Calculated properties

r2SCAN+rVV10 run on CdIn3AsTe4 (space group No. 1) finished: static relative permittivity = 12
r²SCAN run on CaHo2ZrN4 (space group No. 42) finished: static relative permittivity = 38